Computed values

crystal; case; method; remark; result
the reaction Rh(EtCp)(chd)* → Rh(EtCp)* + chd* on Rh(211) precovered with 11.2 H per nm²; 1.78 nm² cell, chd: 1,3-cyclohexadiene; RPBE//rev-vdW-DF2; -; "transition-state energy referenced to the vapour-phase reactant 0.54 eV; difference in gas-referenced transition-state energy between the covered and clean surfaces (covered − clean) 0.95 eV"
a-InGaO (In:Ga = 1:2); "H atom (neighbours Ga at 1.70 Å (which has 4 O), In at 2.00 Å (5 O); nearest O at 2.35 and 2.40 Å) at an O vacancy with one H 2.7 Å away (charge -1; as H on metal; the missing O was bonded to 1 In and 2 Ga; the metals nearest to the vacant site are Ga at 0.8 Å, In at 2.3 Å, Ga at 2.8 Å, Ga at 3.2 Å and Ga at 3.5 Å)"; r²SCAN; "such values missed their lab check, which had only other elements; a learned potential made the glass; metals trap two of the electrons, and in HSE06 such forms are almost never as stable as charge +1"; "electric quadrupole coupling constant C_Q of the ²H nucleus 0.040 MHz; asymmetry parameter of the nuclear quadrupole interaction 0.52"